Calculated properties

Formula; System; Method; Remark; Fermi contact coupling of 73Ge at the atom carrying the most spin, charge state 0 [MHz]
interstitial H near the HfO2/Ge(001) interface; 0.2 Å into the amorphous HfO2 from interface 1, the upper (001) face of Ge against HfO2, bonded to 1 O at charge +1, bonded to 1 O at charge -1; HSE06; "one site in one model; the H stays a proton, with its electrons on the stack's own atoms; this method missed its lab check"; -140.4